Calculated properties

At the r2SCAN on HSE06 geometries level, a Si-on-Hf antisite defect (Si_Hf) in zircon-type HfSiO4 (charge +2, spin 1, about C1 symmetry, nucleus: Si with 4 O at 1.60 to 1.72 Å, 1.72 Å from the atom with the most spin) (remark: a lower, rearranged state exists; the isotropic part lacks core polarization) shows a ²⁹Si isotropic hf coupling (Axx + Ayy + Azz)/3 of 15.3 MHz and an A_dip(²⁹Si) (A∥ = A_iso + 2A_dip) of -0.39 MHz.
According to transition-state theory on ωB97M(2)//PBE0-D3(BJ), the gas-phase reaction Zr(NEt2)4 + HF → ZrF(NEt2)3 + HNEt2 (remark: not checked against measurements; the reactants first form a complex; the barrier from the reactants' complex may be much higher) has a log10(k′/s⁻¹), with k′ the pseudo-first-order rate constant at 100 Pa co-reactant and 200 °C of 6.1, a log10(k′/s⁻¹), with k′ the pseudo-first-order rate constant at 100 Pa co-reactant and 300 °C of 5.4 and a log10(k′/s⁻¹), with k′ the pseudo-first-order rate constant at 100 Pa co-reactant and 400 °C of 4.9.
According to LAK on r2SCAN geometries, a Ga atom (bonded to 5 O; 3.85 Å from the defect) at an O vacancy (charge +2; the missing O was bonded to 2 In and 2 Zn; nearest metals In at 2.2 Å, In at 2.4 Å, Zn at 2.7 Å, Zn at 2.9 Å and Zn at 3.1 Å) in amorphous InGaZnO4 quenched at 270 K/ps (remark: such values missed their lab check; a learned potential made the glass) has a ⁷¹Ga quadrupole coupling constant (C_Q) of 15.0 MHz.
According to r2SCAN, interstitial F in W in Im-3m (under 1 bar of F2, if no compound forms) (remark: not checked against measurements) has a log10 of the equilibrium concentration of dissolved F in atoms per host atom at 100 °C of -43.4, a log10 of the equilibrium concentration of dissolved F in atoms per host atom at 400 °C of -25.8 and a log10 of the equilibrium concentration of dissolved F in atoms per host atom at 800 °C of -17.7.
According to RPBE//rev-vdW-DF2, loss of one H atom from adsorbed SiH2I to the surface, forming SiHI* and H*, on Si-terminated CoSi2(111) (remark: not checked against measurements) has a reaction energy relative to isolated adsorbed species, without coadsorbate interactions of -0.34 eV.
At the r2SCAN level, an O2 molecule at an interstitial site in amorphous InGaZnO with an In:Ga:Zn ratio of 5:1:6 (at a site beside a void where it rests at charge 0 as a triplet O2 molecule, with O bonded to no metal, and O bonded to In at 2.60 Å) (remark: a learned potential made the glass; not checked against measurements, and a related check on crystals missed; one site in one model; in a larger cell the conduction band may take its electrons) shows a transition level ε(0/-2) measured down from the CBM of 0.22 eV and a transition level ε(-1/-2) measured down from the CBM of 0.03 eV.
At the PBE0-D3(BJ)//ωB97X-D3(BJ) level, the gas-phase dissociative electron attachment e⁻ + TiMeCl3 → TiMeCl2⁻ + Cl (remark: not checked against measurements) shows a thermochemical threshold at 0 K of 2.64 eV.
According to optB88-vdW//rev-vdW-DF2, a layer of adsorbed CH3CH(CH2)CH3 on aluminum-terminated Al3Ta (110) (1.4 nm² cell) (remark: not checked against measurements; at best metastable in rev-vdW-DF2; may be far too high, as forms that rebuild the surface were set aside) has an integral formation energy per adsorbate at 6.5 nm⁻², CH4(g)/H2(g) references of 3.11 eV.
According to r2SCAN+rVV10, the reaction [C6H7N]* + Ru(tmm)(CO)3 → [C6H7N]Ru(tmm)(CO)2* + CO (Ru(tmm)(CO)3 = tricarbonyl(trimethylenemethane)ruthenium) at a full inhibitor layer of aniline (bound by aniline → aniline*; 1.8 per nm²) on bare Pt(111) (1.67 nm² cell) (remark: not checked against measurements) has a reaction energy to the adsorbed products, relative to the separated reactants of -1.72 eV.
According to rev-vdW-DF2, SiH3F(ads) → SiH2F(ads) + H(ads) on the Rh(111) surface (remark: this method missed its lab check; it probably has a faster way to split; no saddle was found on the path; a reactant or product has no intact minimum; further bonds break past the saddle) has a maximum energy along the proposed reaction path, relative to the gas-phase reactant of -0.13 eV.
At the HSE06 level, an O2 molecule at an interstitial site in amorphous InGaZnO with an In:Ga:Zn ratio of 4:2:3 (remark: a learned potential made the glass; not checked against measurements, and a related check on crystals missed) shows a standard deviation of the transition level ε(-1/-2) over void-adjacent sites of 0.31 eV, a standard deviation of the transition level ε(0/-2) over void-adjacent sites of 0.27 eV and a standard deviation of the transition level ε(0/-1) over void-adjacent sites of 0.21 eV.
According to PBEsol, Rh6Sn4B in P63/mmc (r2SCAN structure) has a G/A (ballistic) across (0001) of 0.291 ×10¹⁵ S/m², a G/A (ballistic) across (10-10) of 0.175 ×10¹⁵ S/m², a G/A (ballistic) across (11-20) of 0.176 ×10¹⁵ S/m² and a G/A (ballistic) across (10-11) of 0.188 ×10¹⁵ S/m².
At the r2SCAN+rVV10//rev-vdW-DF2 level, Ir(C2H4)(CO)3 adsorbed on the Al/Ir-terminated IrAl(110) surface (remark: the same calculation in rev-vdW-DF2 missed its lab check) shows a formation energy ΔEf with respect to solid iridium and gaseous CH4, H2O and H2 of 5.79 eV.
At the PBEsol at r2SCAN's lattice level, the O–S complex (O_i–S_Si) in Si (charge +2, Cs symmetry, local vibrational mode: the 2nd highest of 2, mainly a stretch of Si-O) shows a harmonic frequency calculated in the 64-atom host supercell with one k-point of 625 cm-1.
According to RPBE on rescaled r2SCAN geometries, a free-standing (10-10) nanofilm (thickness 1.12 nm) of hexagonal Mo1 P1 in P-6m2, #187 (8 atomic layers, unlike faces with the top one P-terminated, with 9.7 H atoms/nm² adsorbed in an ordered layer on the top face, 300 K, current along [0001]) (remark: not checked against measurements) has a ballistic electrical conductance per unit transverse length of 7.10 G₀/nm, a ballistic conductance per unit cross-sectional area of 0.488 ×10¹⁵ S/m², an area-normalized ballistic conductance relative to bulk of 0.663, a ratio of electrical conductivity to that of the bulk for a common constant relaxation time of 0.379 and a ballistic conductance relative to the clean film along the same crystal direction of 0.842.
At the optB88-vdW//rev-vdW-DF2 level, the reaction Al(acac)I2* → Al(acac)I* + I* on Al/Rh-terminated RhAl(110) (acac: acetylacetonate) (remark: this method puts whole depositions too far uphill; an adsorbate has partly split; a pose with a barely broken bond is lower) shows a reaction energy relative to isolated adsorbed species, without coadsorbate interactions of -0.10 eV.
According to r2SCAN, the 81 O atoms in a-In-Zn-O (cation ratio In:Zn = 1:3) (defect-free, quenched sample 4) (remark: not checked against measurements; a learned potential made the glass) has an initial-state σ(ΔEB) of O 1s across atoms of 0.27 eV, a lowest initial-state O 1s core-level shift (CLS) with respect to the mean binding energy of -0.55 eV and a highest initial-state O 1s core-level shift (CLS) with respect to the atoms' mean binding energy of 0.70 eV.
According to r2SCAN+rVV10, a surface O atom (bonded to Si, and to Hf of the adsorbate; 0.5 Å below the adsorbate-free surface's top heavy atom; one of 2 alike) beside the adsorbed product of the step O-H* + O-HfI3* → (O)2HfI2* + HI (earlier: HfI4 binds at O-H and loses I as HI) on amorphous SiO2 surface at a coverage of 4.1 OH per nm² (coverage 0.69 per nm²) (remark: one small patch, and a learned potential made the glass; the surface is metastable, as it has a lower form; the product may have lower forms) has an internuclear distance of the oxygen-silicon bond of 1.62 Å and an O(surface)-Hf(adsorbate) bond distance of 1.89 Å.
According to ωB97M-V//r2SCAN+rVV10, BuNH2 adsorbed on β-Si3N4(0001) with 6.0 NH2 and 6.0 NH per nm² (coverage 0.67 per nm², intact) (remark: not checked against measurements) has an adsorption energy, negative when adsorption is favourable of -0.54 eV.
According to ωB97M-V without VV10//ωB97X-D3(BJ), gaseous AlH3(thf) (name: trihydrido(tetrahydrofuran)aluminium) (remark: not checked against measurements) has an isotropic static electronic polarizability of 12.4 Å3.
According to r2SCAN, a Zn atom (neighbours O at 1.95, 1.97, 1.99 and 2.05 Å; nearest metal Zn at 3.03 Å; 4.53 Å from the defect) at an O vacancy (charge +1; the missing O was bonded to 2 Ga and 2 Zn; nearest metals Ga at 1.8 Å, Zn at 1.9 Å, Ga at 2.4 Å, Zn at 2.4 Å and Ga at 3.5 Å) in amorphous mixed oxide of indium, gallium and zinc in the atomic proportions 1:3:6 (remark: not checked against measurements; a learned potential made the glass; the isotropic part lacks core polarization; this form is never the stable one in HSE06) has a ⁶⁷Zn isotropic hyperfine parameter A_iso of 7.8 MHz, a ⁶⁷Zn hyperfine principal value (smallest in magnitude) of 7.1 MHz, a principal ⁶⁷Zn hyperfine coupling constant of intermediate magnitude of 7.6 MHz and a largest-magnitude principal value of the ⁶⁷Zn hyperfine tensor of 8.7 MHz.
According to ωB97X-D3(BJ), the reactant complex of the gas-phase reaction Hf(N(CH3)2)3Cp + Si(OH)(NH2)3 → Hf(OSi(NH2)3)(N(CH3)2)3 + CpH (singlet; second reactant: a molecular model of a silanol on nitride; surface modeled: silicon nitride) has a S_rel (298 K, 1 bar, separated reactants as zero) of -198.9 J/(mol K) and a Hirshfeld charge of the first reactant fragment of 0.08 e.
At the PBEsol level, zinc blende GaN doped with 25% Sc on the cation sites (stress-free, one quasi-random Ga36Sc12N48 cell) (remark: not checked against measurements) shows an energy above the wurtzite phase of 55.3 meV per formula unit.
At the r2SCAN+rVV10 level, SiCl4 adsorbed on bare zinc-blende ZnS(110) (coverage 0.82 per nm², intact) (remark: this method missed its lab check; at best metastable, as a reacted form is lower in r2SCAN+rVV10) shows an adsorption energy, negative when adsorption is favourable of -0.56 eV.